First-principles data

## BiNbO4 in Cmmm, #65
HSE03 results
calculated band gap: 2.18 eV
experiment: BiNbO4 (phase not stated): band gap 2.6 eV